Calculated properties

LaFBr2 [P6_3/mmc] was studied in rev-vdW-DF2, where its ΔH_f equals -3.00 eV per atom.